{"formula": "AlMe3 adsorbed on bare monoclinic HfO2(-111)", "case": "coverage 0.76 per nm², intact", "xc": "rev-vdW-DF2//r²SCAN+rVV10", "remark": "not checked against measurements", "adsorption energy referenced to ½ (AlMe3)2 [eV]": -1.54}
{"formula": "AlCl3 on the fully Si–H terminated Si(110) surface", "case": "coverage 0.80 per nm², intact", "xc": "r²SCAN+rVV10", "remark": "not checked against measurements", "adsorption energy per half Al2Cl6 molecule consumed, free Al2Cl6 as reference [eV]": 0.06}